formula, symmetry, theory, result
Pb3ZnSeTe3, Cm, DFT-r2SCAN, heat of formation -0.5 eV per atom
Na4H4TeS3, "Cm, No. 8", DD-PBE0, theoretical E_g 2.2 eV